DFT results

Task: estimate the MS1 result for PNBrCl (Cm, No. 8) (superlattice, 2/2 stacking).
Answer: effective mass of electrons 2.16 m₀

Q: What does MS2 give for Ba2CPNIBr (Cm, No. 8) (superlattice, 1/1 stacking)?
A: The effective mass of electrons is 1.09 m₀.

Q: What does HISS+SOC give for Sc2SeSF2 (Pmm2, No. 25) (superlattice, 3/3 stacking)?
A: The effective mass of electrons is 0.43 m₀.

Task: estimate the GGA-PBEsol result for cubic LaAlO3 (Pm-3m, No. 221).
Answer: effective mass of electrons 0.52 m₀

Task: estimate the GLLB-SC result for Zn4SSe3 (I-42m).
Answer: effective mass of electrons 0.13 m₀

Task: estimate the rVV10 result for NiPtO4 (P-3m1, No. 164) (superlattice, 2/2 stacking) (remark: doubtful: the gap is so narrow that the bands may be inverted).
Answer: effective mass of electrons 1.21 m₀

Task: estimate the EV93 result for ordered Mg2Zn0.5Hg0.5As2 (P3m1, No. 156) (superlattice, 1/1 stacking) (remark: doubtful: the gap is so narrow that the bands may be inverted).
Answer: effective mass of electrons 0.20 m₀

Q: What does r²SCAN give for ordered In0.5Ga0.5P0.5As0.25Sb0.25 (C2, No. 5) (superlattice, 1/1 stacking)?
A: The effective mass of electrons is 0.05 m₀.

Q: What does r²SCAN give for Zn2SnGeAs4 (Pc) (2 + 2 superlattice) (remark: doubtful: the gap is so narrow that the bands may be inverted)?
A: The effective mass of electrons is 0.03 m₀.

Task: estimate the r²SCAN result for ordered GeHf0.5Zr0.5O3 (Pc, No. 7) (superlattice, 2/2 stacking) (remark: doubtful).
Answer: effective mass of electrons 0.80 m₀

Task: estimate the GGA-PBEsol result for Rb2ZrI3Br3 (R3m, No. 160) (superlattice, 1/1 stacking) (remark: doubtful).
Answer: effective mass of electrons 1.16 m₀

Q: What does GGA-PBEsol give for Mg2TiGeO6 (C2/m, No. 12) (superlattice, 1/1 stacking) (remark: doubtful)?
A: The effective mass of electrons is 1.20 m₀.

Q: What does LDA give for ScSeF (P4/nmm, No. 129)?
A: The effective mass of electrons is 0.52 m₀.

Q: What does r²SCAN give for ordered In0.75Ga0.25Se0.5S0.5 (Pm, No. 6)?
A: The effective mass of electrons is 0.24 m₀.

Q: What does LDA give for Rb2ZrI6 (Fm-3m, No. 225) (remark: doubtful)?
A: The effective mass of electrons is 0.60 m₀.

Task: estimate the MS-B86bl result for MgSnPAs (Cc, No. 9).
Answer: effective mass of electrons 0.12 m₀

Task: estimate the HSE result for ordered BaAl0.5Ga0.5SnH (P3m1, No. 156) (superlattice, 2/2 stacking).
Answer: effective mass of electrons 0.30 m₀

Task: estimate the LDA result for ordered ZnSe0.5S0.5 (P-4m2, No. 115) (superlattice, 2/2 stacking).
Answer: effective mass of electrons 0.11 m₀

Task: estimate the PBEsol+D3(BJ) result for ordered Mg0.75Zn0.25Se (P-43m, No. 215).
Answer: effective mass of electrons 0.16 m₀

Task: estimate the r²SCAN result for Rb2CuP (Cmcm, No. 63).
Answer: effective mass of electrons 0.44 m₀

Q: What does optB88-vdW give for SnPtSSe3 (Cm, No. 8)?
A: The effective mass of electrons is 0.46 m₀.

Q: What does GGA-PBEsol give for LaBr2I (P2_1/m, No. 11) (remark: doubtful)?
A: The effective mass of electrons is 2.98 m₀.

Q: What does LDA give for K6OS2 (P-3m1, No. 164)?
A: The effective mass of electrons is 0.31 m₀.

Task: estimate the r²SCAN result for ordered Na0.5Li0.5TaO3 (R3, No. 146) (superlattice, 2/2 stacking).
Answer: effective mass of electrons 0.82 m₀

Q: What does GGA-PBEsol give for KBiSTe (P2_1/m, No. 11)?
A: The effective mass of electrons is 0.18 m₀.

Q: What does r²SCAN give for GaBiAl2O6 (R3, No. 146) (superlattice, 1/1 stacking)?
A: The effective mass of electrons is 0.60 m₀.

Q: What does LDA give for Lu2H2ClI3 (P3m1, No. 156)?
A: The effective mass of electrons is 0.67 m₀.

Task: estimate the HSE result for Rb2K2AgAuP2 (C2, No. 5) (superlattice, 1/1 stacking).
Answer: effective mass of electrons 0.37 m₀

Task: estimate the HSE result for Ag2AlGaS4 (P3m1) (3 + 3 superlattice).
Answer: effective mass of electrons 0.43 m₀

Task: estimate the r²SCAN result for Cs2LuScTe4 (R-3m) (1 + 1 superlattice).
Answer: effective mass of electrons 0.68 m₀

Task: estimate the HSE result for TiGeO4 (P2_1, No. 4) (superlattice, 2/2 stacking) (remark: doubtful).
Answer: effective mass of electrons 1.93 m₀

Q: What does HSE give for TiO2 (I4_1/amd, No. 141)?
A: The effective mass of electrons is 0.91 m₀.
In the lab, TiO2 (anatase, I41/amd) shows an electron mass of 1 m_e (approximate).